Simulation summary

ZrNi2 (space group Fd-3m) by LDA → electronic DOS in a window of about ±0.4 eV centered on the Fermi energy 1.018 states/eV per atom
NbO4Zr (space group P-4m2), neutral O vacancy (10-fold site), supercell of 24 atoms by PBE (remark: doubtful) → electronic DOS in a window of about ±0.4 eV centered on the Fermi energy 0.423 states/eV per atom
KP2 (space group Fd-3m) by PBE (remark: doubtful) → electronic DOS in a window of about ±0.4 eV centered on the Fermi energy 0.597 states/eV per atom
Fe2Ni2AuCu (space group Pm) by r²SCAN → electronic DOS in a window of about ±0.4 eV centered on the Fermi energy 0.770 states/eV per atom, spin polarization P close to the Fermi level -64.06 %, largest on-site spin moment 3.045 μ_B
CdNiTi (space group P-62m), neutral Ni vacancy (next to 3 Cd, 2 Ni and 6 Ti), supercell of 27 atoms by r²SCAN → electronic DOS in a window of about ±0.4 eV centered on the Fermi energy 0.924 states/eV per atom
β-AuSe by r2SCAN+D3(BJ) → electronic DOS in a window of about ±0.4 eV centered on the Fermi energy 0.151 states/eV per atom
Co2AlPb2 (space group P-3m1), neutral Al interstitial, 30-atom cell by LDA → electronic DOS in a window of about ±0.4 eV centered on the Fermi energy 0.820 states/eV per atom
Pt3Se10Ti2 (space group P-3m1), Al on the Pt site (site 1 of 2), doped with 11.1% aluminum by GFN1-xTB (tight binding) → electronic DOS in a window of about ±0.4 eV centered on the Fermi energy 0.802 states/eV per atom
hP12-WB2 (space group P63/mmc), C substituting for B (site 2 of 3), 12.5% C by PBEsol → electronic DOS in a window of about ±0.4 eV centered on the Fermi energy 0.386 states/eV per atom
MoNbS8W2 (space group P-6m2), neutral Nb interstitial, supercell of 36 atoms by LDA → electronic DOS in a window of about ±0.4 eV centered on the Fermi energy 0.388 states/eV per atom
CaMnSi (space group P4/nmm), Fe on the Mn site, doped with 25% iron by PBE → electronic DOS in a window of about ±0.4 eV centered on the Fermi energy 0.672 states/eV per atom, spin polarization P close to the Fermi level -19.72 %, net magnetic moment of the simulation cell (spin only) 7.51 μ_B, largest on-site spin moment 2.244 μ_B
C5Hf3Ta2 (space group Immm), B on the C site (next to 2 Hf and 4 Ta), doped with 20% boron by WC → electronic DOS in a window of about ±0.4 eV centered on the Fermi energy 0.228 states/eV per atom